According to RPBE, a 5-atom Re cluster on bare θ-TaN(0001), ending in Ta (unreacted with the surface) (remark: the same calculation in r2SCAN+rVV10 missed its lab check; a larger cell may hold a lower, longer shape) has a flat-lying to heaped or upright conversion energy of 1.50 eV.

At the hybrid DFT (HSE06) level, a regular As-As bond with added 2 F near the interface of Al2O3 on As-terminated GaAs(001) (1.0 Å into the GaAs from interface 1, the upper As-terminated (001) face of GaAs against Al2O3) (remark: one site in one model; one charge is only metastable; the passivant doesn't stay bonded at the defect; the defect moves or rebonds away from this site; this method missed its lab check) shows a (0/-2) charge transition level above the VBM of GaAs of -0.62 eV and a (-1/-2) charge transition level above the VBM of GaAs of -1.75 eV.

At the PW6B95-D3(BJ)//ωB97X-D3(BJ) level, the reactant-side complex (gas-phase protolysis, ZrCl4 + PH3 → Zr(PH2)Cl3 + HCl) (singlet state) (remark: not checked against measurements) shows a 298 K enthalpy referenced to the isolated reactants of -39.2 kJ/mol.

According to transition-state theory on HSE06-D3(BJ)//r2SCAN+rVV10, the etch step *ZnF + HF(g) → *ZnF-F + H (on 1 O), where F is shared with Zn (HF splitting its H-F bond; once the site has reacted with 1 HF) on bare wurtzite ZnO(10-10) (1.34 nm² cell) (remark: not checked against measurements; a barrierless path may exist; a higher saddle may lie on the way; a lower path may exist) has a log10 of the rate of passage through the TS in s⁻¹ per free site from the gas-phase reactant at 1 Torr and 600 °C of 4.9, a decadic logarithm of the barrier-crossing rate constant in s⁻¹ from the adsorbed state at 25 °C of 2.2, a decadic logarithm of the barrier-crossing rate constant in s⁻¹ from the adsorbed state at 250 °C of 6.8 and a decadic logarithm of the barrier-crossing rate constant in s⁻¹ from the adsorbed state at 600 °C of 9.2.

At the transition-state theory on PBEsol level, a single Al adatom at a densely packed step edge of Rh(100) (remark: the same calculation in r2SCAN+rVV10 missed its lab check on barriers; the prefactor is assumed, and may be tenfold off) shows a frequency per pathway of exchange descent at the step edge at 25 °C of 1.1e-07 s⁻¹, a frequency per pathway of exchange descent at the step edge at 100 °C of 0.0011 s⁻¹, a frequency per pathway of exchange descent at the step edge at 250 °C of 37 s⁻¹ and a frequency per pathway of exchange descent at the step edge at 400 °C of 12000 s⁻¹.

At the DFT (r2SCAN) level, Mn on B's site in zinc-blende BP (F-43m) (remark: this charge state isn't settled) shows a d_min(Mn–P), q = +1 of 2.19 Å and a displacement of Mn from the lattice site in charge state +1 of 0.03 Å.

According to PBEsol on HSE06 geometries, Ca on Al's site next to Y on Al's site in α-Al2O3 (R-3c) (charge 0, spin 1/2, about C1 symmetry, nucleus: Al with 6 O at 1.84 to 1.98 Å, 1.98 Å from the atom with the most spin) (remark: the isotropic part lacks core polarization) has an isotropic ²⁷Al HFCC of -9.11 MHz and a b(²⁷Al) = (A_∥ − A_iso)/2 of 1.28 MHz.

At the r2SCAN+rVV10 level, hexagonal 4H-SiC(11-20), initially bare, with F adsorbed at 29.8 per nm² (1.07 nm² slab cell) (remark: a rebuilt layer, which a real surface needn't reach) shows an avg. Bader partial charge, added F on 1 Si of -0.86 e and a ⟨d(F–Si)⟩ for added F bonded to 1 Si of 1.575 Å.